First-principles data

Q: What does r²SCAN give for AlCaFGe (#129)?
A: The calculated Eg is 0.20 eV.